Computed values

Compound  Symmetry  Case  Method  E_f [eV]
La₂Ag₂O₅  C2/m, #12  neutral missing O atom, 4i site at (0.41, 0, 0.62), O-rich conditions  r²SCAN  0.99
Nb₂O₂(Se₂O₅)(SeO₃)₂  Pc, #7  neutral missing Nb atom, lattice site 2a (0.35 0.49 0.89), μ_Nb at the Nb-rich limit  r²SCAN  13.57
Zn₄P₆N₁₂S  I4̄3m, #217  neutral missing P atom, P-rich growth conditions  r²SCAN  8.60
Mg₃Mo₂Al₁₈  Fd3̄m, #227  neutral missing Mg atom, lattice site 8a (0.12 0.12 0.12), μ_Mg at the Mg-rich limit  r²SCAN  0.03
TaNiRuIr  Pmmm, #47  neutral missing Ta atom, Ta-rich growth conditions  r²SCAN  4.59
gamma-GaSe  R3m  neutral Se vacancy, site 3a at 0 0 0.48, Se-rich  r2SCAN+rVV10  3.13
ZrCo₆Ge₆  P6/mmm, #191  neutral missing Zr atom, Zr-rich growth conditions  r²SCAN  1.60
InHf₃N₂  P6₃/mmc, #194  neutral missing In atom, In-rich growth conditions  r²SCAN  2.95